First-principles data

Task: estimate the vdW-DF2 result for trigonal C1 N2 Nd2 O2 in P-3m1.
Answer: total magnetic moment per atom 0.86 Bohr magnetons per atom

Q: What does r2SCAN give for the (110) surface of V5CoPt4 in P4/mmm (5.6 Å film)?
A: The average nearest-neighbor distance ⟨d_NN⟩ is 2.551 angstrom, the slab thickness between the outermost nuclei is 3.791 angstrom and the shortest interatomic distance is 2.320 angstrom.

Q: What does HSE06 give for tetragonal ordered Mg0.25Cd0.25Zn0.5S in I-42m?
A: The theoretical maximum bandgap in the neighbourhood of the Fermi energy is 3.176 eV and the theoretical E_LUMO − E_HOMO is 3.176 eV.

Q: What does MACE-MPA-0 (machine-learned potential) give for cubic ordered Ta0.75Nb0.25Co2Al in Pm-3m?
A: The VRH shear modulus G is 69.91 GPa, the VRH-averaged elastic modulus E is 190.6 GPa, the max. Γ phonon freq. (computed cell) is 336.1 cm⁻¹, the mixing energy relative to NbCo2Al and TaCo2Al in the Fm-3m structure is -1.101 meV per atom, the Hill-averaged Poisson ratio is 0.363 and the longitudinal sound speed in the polycrystalline material is 5.771 km s⁻¹.

Task: estimate the PBEsol result for a (11-20)-oriented surface of hexagonal Ge1 Ni3 Si1 in P-6m2 (7.6 Å thick film).
Answer: average DOS within approximately ±0.2 eV of the Fermi level 0.527 states/eV per atom

Q: What does LDA give for tetragonal Ba2 F2 Ir1 Rh1 Sb2 in P-4m2 (remark: doubtful: it includes the strain energy of another functional's geometry)?
A: The mixing energy relative to BaRhSbF and BaIrSbF in the P4/nmm structure is -1.663 meV per atom.

As measured, undoped Ge2 Mg1 Na4 Se6 (C2) has a band gap of 2.53 eV.
Task: estimate the evGW0@r²SCAN result for substitutional Li on the Na site (Li(Na)) (site 4 of 4) in monoclinic Ge2 Mg1 Na4 Se6 in C2 (1 out of 8).
Answer: theoretical maximum bandgap in the neighbourhood of the Fermi energy 3.716 eV and theoretical E_LUMO − E_HOMO 3.716 eV

Experimentally, In0.5Ga0.5As (alloy) has a band gap of 0.8 eV (polycrystal, 100 K, direct, n = 5e16 to 2.5e18 cm-3, photoconductivity).
Q: What does HSE06 give for a (0 1 0)-oriented surface of orthorhombic ordered In0.5Ga0.5As in Pmc2_1 (14.4 Å thick film)?
A: The theoretical E_gap is 1.14 eV.